Calculated properties

DFT-PBEsol run on InGa6AlP8 (space group P1), neutral Ga vacancy (site 2 of 6), 32-atom cell, from the pure elements finished: formation energy = 2.74 eV
r2SCAN+SOC run on scandium tin nitride Sc₆Sn₂N (space group Fm3̄m, no. 225), neutral interstitial Sc (Scᵢ), 36-atom cell, from the pure elements (remark: doubtful: it includes the strain energy of another functional's geometry) finished: formation energy = 4.30 eV
PET-OMAD-S (machine-learned potential) run on ordered Sn₀.₂₅Si₀.₂₅Ge₀.₅ (space group P4̄m2, no. 115), neutral Sn-on-Si antisite defect (Sn_{Si}), 32-atom cell, from the pure elements finished: formation energy = 0.01 eV
SCAN run on LiRhSe2 (space group P-3m1), neutral Ar interstitial, 36-atom cell, from the pure elements finished: formation energy = 4.60 eV
hybrid DFT (HSE06) run on magnesium cadmium sulfide MgCd₂S₃ (space group Cm, no. 8), neutral S vacancy (V_{S}) (site 2 of 6), 36-atom cell, from the pure elements (remark: doubtful: it includes the strain energy of another functional's geometry) finished: formation energy = 2.90 eV
MACE-MPA-0 (machine-learned potential) run on ordered In₀.₅Ga₀.₂₅Al₀.₂₅P (space group Pc, no. 7), neutral P vacancy (V_{P}) (next to 1 Al, 2 Ga and 1 In), 32-atom cell, from the pure elements finished: formation energy = 2.48 eV
hybrid DFT (HSE06) run on BaPtIn₅ intermetallic (space group P4/mmm, no. 123), neutral Ba vacancy (V_{Ba}), 28-atom cell, from the pure elements (remark: doubtful: it includes the strain energy of another functional's geometry) finished: formation energy = 2.16 eV
SCAN+rVV10 run on molybdenum oxide MoO₃ (space group P1, no. 1), neutral Mo vacancy (V_{Mo}) (site 2 of 4), 32-atom cell, Mo-rich (remark: doubtful: it includes the strain energy of another functional's geometry) finished: formation energy = 11.96 eV